First-principles data

| Crystal | Symmetry | Theory | ΔEf [eV per atom] | observed |
|---|---|---|---|---|
| TlLa3O5 | R-3m, rhombohedral | DFT-r2SCAN | -3.17 | - |
| Ni20Sn2GeB6 | Fm-3m | DFT-r2SCAN | -0.27 | - |
| Ti4TaC2N3 | Immm, orthorhombic | DFT-r2SCAN | -1.51 | - |
| Cd(OH)Cl (cadmium hydroxide chloride) | P63mc, hexagonal | HSE06+D3 | -1.23 | formation enthalpy -119 kcal/mol (298 K) |
| Rb2NaGaF6 | Fm-3m | DFT-r2SCAN | -3.09 | - |
| Tc3Si | P42/n, tetragonal | DFT-PBEsol | -0.29 | - |
| Np2Te3 (neptunium(III) telluride) | R-3m, rhombohedral | r²SCAN+rVV10 | -1.25 | - |
| CdIn10GeTe13Se5 | P1, triclinic | r²SCAN+rVV10 | -0.43 | - |
| CsTi2(PO4)3 | R-3c, rhombohedral | DFT-HSE06 | -2.68 | - |
| CaPt3O6 | Cmmm | DFT-r2SCAN | -1.24 | - |
| Sr2WO5 | Pnma | DFT-HSE06 | -2.74 | - |
| Ba2Nb4O7 | I4/mmm | DFT-r2SCAN | -2.69 | - |
| C14 HfAl2 | P63/mmc | DFT-r2SCAN | -0.52 | - |
| CdIn4As4S | R3m | r²SCAN+rVV10 | -0.43 | - |
| Hf3TaCd2B6 | P3m1 | DFT-r2SCAN | -0.73 | - |
| Mg3GeN | Pm-3m | DFT-r2SCAN | -0.52 | - |
| Pd2AgSe | Cmcm, orthorhombic | DFT-r2SCAN | -0.09 | - |
| Mn8Si3Sb3 | Fmm2, orthorhombic | DFT-r2SCAN | -0.15 | - |
| BeZnSn2As4 | I-4, tetragonal | DFT-r2SCAN | -0.25 | - |
| SbTe2 | P-3m1, trigonal | rev-vdW-DF2 | -0.04 | - |
| pyrochlore La2Ir2O7 | - | r²SCANh | -2.21 | - |
| RbGa2AlF8 | Cmme, orthorhombic | r²SCAN+rVV10 | -3.11 | - |
| CaSb2O4 | P42/mbc, tetragonal | DFT-r2SCAN | -1.97 | - |
| In11Ga12Ge2P23 | P3m1, trigonal | DFT-HSE06 | -0.34 | - |
| Zr3NbCu8Si8 | P4/mmm, tetragonal | DFT-r2SCAN | -0.41 | - |
| Co3N | P6322 | DFT-r2SCAN | 0.17 | - |
| AgAlSi2As4 | I-4, tetragonal | HSE06+D3 | -0.14 | - |
| Hf5Ta3N12 | R-3, rhombohedral | DFT-r2SCAN | -1.58 | - |
| Ba2WRe2O12 | P-1 | DFT-r2SCAN | -2.41 | - |
| Sc27GeN24 | P4/mmm, tetragonal | DFT-r2SCAN | -2.05 | - |
| Ta2CuGeSi2As | P4/nmm, tetragonal | DFT-r2SCAN | -0.38 | - |
| Zr13Pd10Cu3Sn13 | P1, triclinic | DFT-r2SCAN | -0.74 | - |